| Crystal | Symmetry | Method | Lowest q = 0 optical phonon frequency ν_opt (minus sign if imaginary) [cm^-1] |
|---|---|---|---|
| YIn3N4 | R-3m, rhombohedral | PBEsol | 83.72 |
| cubic perovskite AgTaO3 | - | CHGNet 0.3.0 (machine-learned potential) | -101.4 |
| B2CS | R3m, rhombohedral | PBEsol | 276.4 |
| Ni3Pd | Pmm2, orthorhombic | PET-OMat-S (machine-learned potential) | 110.1 |